Calculated properties

Calculations on TaNb4SiB2 (I4/mcm) with DFT-r2SCAN yield an E_f of -0.73 eV atom⁻¹. With DFT-r2SCAN, we obtain for La2CoGaO6 (#148) an E_f of -2.76 eV atom⁻¹. Calculations on CuHg2GaTe4 (#121) with r2SCAN+rVV10 yield an E_f of -0.23 eV atom⁻¹. With DFT-PBE, we obtain for Ce2IrIn8 (#123) an E_f of -0.40 eV atom⁻¹.